Calculations on wurtzite GaN containing 33.3 at.% yttrium relative to total cations (zero external stress, random alloy modelled by one Ga32Y16N48 SQS) with HSE06 (remark: not checked against measurements) yield a static dielectric constant perpendicular to c at fixed strain of 11.11 and a c-axis static dielectric constant, strain-clamped of 14.65. With r²SCAN + T-matrix and Boltzmann transport, we obtain for C_O in periclase (MgO) (defect charge +4, off-center C resembling an interstitial next to a vacancy, scattering by free carriers excluded, 1e20 defects per cm³) (remark: this method missed its lab check on dopants that give free carriers) a LTC at room temperature with the defect modelled solely by its mass difference ΔM of 53.5 W/(m K). Calculations on acetic acid adsorbed on hydroxylated monoclinic ZrO2 (-111) surface with a bridging OH density of 4.5 nm⁻² (cell footprint 1.33 nm²) with transition-state theory on r²SCAN+rVV10 (remark: not checked against measurements; includes a rearrangement of the surface) yield an Arrhenius desorption activation energy of the intact molecule at 250 °C of 1.50 eV, a log10 A (s⁻¹), molecular desorption, 250 °C of 17.1, a log10 of the molecular desorption rate constant in s⁻¹ at 150 °C of -0.8, a log10 of the molecular desorption rate constant in s⁻¹ at 250 °C of 2.6, a log10 of the molecular desorption rate constant in s⁻¹ at 350 °C of 4.9 and a log10 of the molecular desorption rate constant in s⁻¹ at 450 °C of 6.6. Calculations on cleavage through a sheet of Au on Al sites in the (111) plane of Al (space group Fm-3m) (3.63 Au per nm² or 1 per 4 primitive cells of the plane, neutral cell, cut between atomic planes 2.30 Å apart) with r2SCAN yield a traction at a rigid opening displacement of 0.25 Å of 10.5 GPa, a traction at a rigid opening displacement of 0.45 Å of 12.7 GPa, a traction at a rigid opening displacement of 0.65 Å of 11.9 GPa, a traction at a rigid opening displacement of 0.9 Å of 9.32 GPa, a traction at a rigid opening displacement of 1.4 Å of 5.30 GPa and a traction at a rigid opening displacement of 2.2 Å of 2.26 GPa. With ωB97M-V//PBE0-D3(BJ), we obtain for the gas-phase reaction [SiCl2]2 → 2 SiCl2 (remark: not checked against measurements) a Δ_dissH(298 K) of 76.1 kJ mol⁻¹, a Gibbs free energy of reaction at 298 K and 1 bar of 30 kJ mol⁻¹, a Gibbs free energy of reaction at 500 K and 1 bar of -3 kJ mol⁻¹ and a Gibbs free energy of reaction at 700 K and 1 bar of -36 kJ mol⁻¹. With r2SCAN, we obtain for an O atom (bonded to 2 Ga and 1 Zn; 3.46 Å from the defect) at interstitial H (charge +1; as a hydroxyl; nearest metals Zn at 2.4 Å, Zn at 2.6 Å, Zn at 2.6 Å, Zn at 3.0 Å and Ga at 3.0 Å) in non-crystalline Ga-Zn oxide of metal composition Ga:Zn = 1:5 (remark: not checked against measurements; a learned potential made the glass; without the cell's charged background, about 0.2 eV higher per unit of positive charge; with the core hole its sign may differ) an initial-state contribution to the O 1s binding energy shift from the average over O atoms in the defect-free film of 0.29 eV and an initial-state ΔBE(O 1s) vs. the same atom without the defect of 0.07 eV. Calculations on an antiparallel bilayer of WS2 on MoS2 midway between AbA BaB and AbA CbC stacking (site letters run upward, cations lowercase and anions uppercase, layers constrained to equal in-plane lattice constants) with HSE06-D3(BJ) on r²SCAN+rVV10 geometries (remark: not checked against measurements; sensitive to the layer spacing, which this method didn't relax) yield an E − E(AbA BaB) of 31.30 meV per unit cell. With r²SCAN+rVV10, we obtain for non-polar orthorhombic (Pbcn) HfO2 with Sc on 3.12% of the cation sites and Nb on 3.12% of the cation sites (stress-free, one quasi-random Hf30ScNbO64 cell) a Bader charge of Sc (average) of 2.15 e, a Bader charge of Hf (average) of 2.74 e, a Bader charge of Nb (average) of 2.91 e and a Bader charge of O (average) of -1.36 e. Calculations on the reaction Al(CH3CH(CH2)CH3)3* → Al(CH3CH(CH2)CH3)2* + CH3CH(CH2)CH3* on Al-terminated θ-CuAl2(001) precovered with 1.6 acac per nm² (1.83 nm² cell, acac: acetylacetonate) with RPBE//rev-vdW-DF2 (remark: only an estimate, as no saddle converged; the reactant is unbound in this method, so this means little) yield an energy barrier for the surface reaction from the adsorbed initial state of 0.07 eV. With DD-RSH-CAM, we obtain for Mo_i in 3C-SiC (space group F-43m) (remark: a lower state may be missing; this method missed its lab check on levels) a ZPL of the conduction-band-to-defect transition (initial charge state +2) of 1.50 eV, a dFC (electron capture, initial charge state +2) of 0.75 eV, an average phonon energy ⟨ħω⟩ for electron trapping at a defect of charge +2 of 55 meV, a lower-bound estimate of the Huang–Rhys parameter S for electron trapping in charge state +2 of 13.6, a classical barrier for nonradiative electron capture in the +2 charge state of 0.18 eV and an emission peak energy for radiative electron capture in charge state +2 of 0.74 eV. Calculations on the Co-doped coincidence interface between Ru(0001) and Ti(0001) (1.01 nm² of interface per solute atom, supercell with 16:13 surface cells, rotation angle 13.9°, in-plane strains in Ti of 2.2% and 2.2%) with r2SCAN (remark: not checked against measurements; an idealized interface, with no sites tried inside the Ti; the conductor would break within itself first) yield a free-surface segregation energy in ruthenium, solute on the Ru fracture surface, referenced to a bulk substitutional site (negative if bound) of -0.44 eV. With r²SCAN+rVV10, we obtain for a free-standing (001) film of 6 cation layers cut from polar orthorhombic (Pca21) HfO2 (polar axis c, with 2 HF taken up on each face per 26 Å² cell, faces named by its polarization as cut) (remark: not checked against measurements; the film left that phase as it relaxed, and what it became depends on the search) a mean bond length of fluorine with 2 cation neighbours on the negatively polarised face of 2.14 Å, an average net Bader charge of F with 2 cation neighbors at the P− surface of -0.78 e, a mean bond length of oxygen with 3 cation neighbours on the negatively polarised face of 2.06 Å, an average net Bader charge of O with 3 cation neighbors at the P− surface of -1.28 e, an average cation–OH bond length for 2-fold coordinated OH on the negative polar surface of 2.14 Å and a ⟨q_Bader⟩ for OH coordinated by 2 cations on the negative polar face of -0.65 e. Calculations on the etch reaction 1/2 Ga2O3(s) + 3 HCl(g) + CO(g) → GaCl3(CO)(g) + 1.5 H2O(g) of bulk solid Ga2O3 (space group C2/m) with HSE06-D3(BJ)//r²SCAN+rVV10 (remark: only r2SCAN+rVV10 has a lab check's verdict) yield an overall energy of reaction per atom etched of -0.47 eV. Calculations on Co(cyclo[CCHCHCHCH]) adsorbed on Si-terminated CoSi2(111) precovered with 2.0 Co(Cp) per nm² (1.49 nm² of surface per periodic cell) with optB88-vdW//rev-vdW-DF2 (remark: the same calculation in rev-vdW-DF2 missed its lab check on clean surfaces) yield an energy of formation from Co(s), CH4(g) and H2(g) of 5.20 eV. With rev-vdW-DF2, we obtain for CH2CHC on Al/Sc-terminated Al3Sc(111) an adsorbate net charge from Bader charge analysis of -2.13 e, a Δφ on adsorption at 1.16 nm² per adsorbate of -0.15 eV and a top harmonic vibrational frequency of the adsorbed species of 3010 cm-1. With rev-vdW-DF2, we obtain for CHNH2(a) → CHNH(a) + H(a) on the Al-terminated (100) face of RuAl (remark: this method missed its lab check) an energy barrier for the surface reaction from the adsorbed initial state of 0.83 eV. With HSE06 ΔSCF on r²SCAN geometries, we obtain for an O atom (neighbours Ga at 1.81 Å (which has 4 O), In at 2.18 Å (7 O), In at 2.21 Å (6 O), In at 2.63 Å (5 O); 2.59 Å from the defect) at interstitial H (charge -1; as H on metal; nearest metals In at 1.9 Å, In at 2.0 Å, Ga at 2.8 Å, Ga at 3.0 Å and In at 3.1 Å) in amorphous oxide with a metal composition of In:Ga:Zn = 10:1:1 (remark: not checked against measurements; a learned potential made the glass; usually not the lowest form at this charge; without the cell's charged background, about 0.2 eV higher per unit of positive charge) an EB(O 1s) − ⟨EB(O 1s, defect-free film)⟩ of 0.10 eV. Calculations on an O atom (bonded to 2 In, 1 Ga and 1 Zn; 2.95 Å from the defect) at interstitial H (charge +1; as a hydroxyl; nearest metals Ga at 2.5 Å, Zn at 2.7 Å, Zn at 2.7 Å, In at 2.8 Å and Zn at 2.8 Å) in amorphous InGaZnO4 (cooled at 3 K/ps) with HSE06 on r²SCAN geometries (remark: such values missed their lab check; a learned potential made the glass) yield a ¹⁷O quadrupolar coupling constant C_Q of 4.37 MHz. Calculations on the reaction O-H* + MoO2Cl2 → O-MoO2Cl* + HCl at a full inhibitor layer of ethanol (bound by EtOH + OH* → C2H5O* + H2O; 5.4 per nm²) on amorphous Al2O3 with 7.2 OH per 100 Å² of surface (supercell area 1.11 nm², p_gas = 10 Pa) with transition-state theory on HSE06-D3(BJ)//r²SCAN+rVV10 (remark: not checked against measurements; one patch of a glass that a learned potential made; the slab has a lower form; with estimated vibrations) yield a log10 of the site-normalized net reaction rate in s⁻¹ at 250 °C, with competing channels neglected of 2.5, a log10 of the site-normalized net reaction rate in s⁻¹ at 400 °C, with competing channels neglected of 1.7 and a log10 of the site-normalized net reaction rate in s⁻¹ at 550 °C, with competing channels neglected of 1.2. Calculations on Ni on Si's site paired with one Si vacancy in NiSi (space group Pnma) with PBEsol (remark: the same calculation in r2SCAN missed its lab check on diffusion in compounds; its lowest form is Ni vacancy plus 2 × Ni on Si's site; a lower path may exist) yield a migration energy along c, referenced to the lowest-energy metastable state on the migration path of 1.52 eV and an Esp − E_unrec (∥ c), saddle point minus unreconstructed defect of 1.64 eV. Calculations on the gas-phase dissociative ionization e⁻ + InMe3(NMe3) → InMe2(NMe3) + CH3⁺ + 2 e⁻ with ωB97M-V//ωB97X-D3(BJ) (remark: not checked against measurements) yield a thermochemical threshold Eth(0 K) of 12.63 eV. With r²SCAN+rVV10, we obtain for one Sn atom on unsupported perfect graphene (remark: not checked against measurements) a penetration barrier through the sheet from the landing site of 10.75 eV. Calculations on an O atom (bonded to 2 In and 1 Ga; 3.11 Å from the defect) at an O vacancy (charge +2; the missing O was bonded to 2 In and 1 Ga; nearest metals In at 2.4 Å, In at 2.5 Å, Ga at 3.0 Å, In at 3.2 Å and Ga at 3.4 Å) in non-crystalline In-Ga oxide of metal composition In:Ga = 3:1 with r2SCAN (remark: not checked against measurements; a learned potential made the glass; without the cell's charged background, about 0.2 eV higher per unit of positive charge; with the core hole its sign may differ) yield an initial-state contribution to the O 1s binding energy shift from the average over O atoms in the defect-free film of 0.04 eV and an initial-state ΔBE(O 1s) vs. the same atom without the defect of 0.10 eV. Calculations on interstitial F at the metastable form of the coincidence interface of Si-terminated NiSi2(111) with O-terminated α-quartz SiO2(0001) (one impurity atom per 0.88 nm², near-coincidence match of 7:4 surface cells, in-plane rotation 19.1°, misfit accommodated by straining SiO2 2.4% and 2.4%) with PBEsol (remark: the same calculation in r2SCAN missed its lab check; an idealized interface, with no sites tried inside the SiO2; the partner has distorted; the clean interface may be only metastable; the fracture surfaces are metastable; the conductor would break within itself first; the bare oxygen-rich face may have a lower form) yield a Rice-Wang change in work of separation per solute atom, solute on the NiSi2 fracture surface (negative if embrittling) of -0.28 eV.